FeSrSi2O6 in P-1, no. 2 by r²SCAN+U → E_form -2.92 eV atom⁻¹
Mg2CoSe3 in Imm2 by r²SCAN+rVV10 → E_form -1.06 eV atom⁻¹
YIn2N3 in Pmn21 by r²SCAN → E_form -0.66 eV atom⁻¹
Ni3Si in Pm-3m, no. 221, no spin by r²SCAN → E_form -0.44 eV atom⁻¹ [expt.: Ni3Si (Pm-3m): formation enthalpy = -149 kJ/mol (298 K)]
SiTeSe in P21/c, no. 14 by r²SCAN+rVV10 → E_form -0.29 eV atom⁻¹
MoK3O5 in I4/m, no. 87 by r²SCAN+rVV10 → E_form -2.06 eV atom⁻¹
AgSbTeS in C2/m, no. 12 by vdW-DF3-opt2 → E_form -0.10 eV atom⁻¹
GeW2O7 in C2, no. 5 by r²SCAN+U+rVV10 → E_form -2.02 eV atom⁻¹
Zn2Nb2Se5 in P1 by r²SCAN+rVV10 → E_form -0.86 eV atom⁻¹
SnPtLuLi in F-43m, no. 216 by r²SCAN+rVV10 → E_form -0.99 eV atom⁻¹
Sn2InAgSiN4 in P21/c, no. 14 by r²SCAN+rVV10 → E_form -0.25 eV atom⁻¹
W2MgCN2 in R-3m, no. 166 by r²SCAN → E_form -0.68 eV atom⁻¹